{"compound": "Ba2HfSnO6", "space_group": "P4/mmm", "method": "HSE06", "calculated electronic band gap [eV]": 5.1}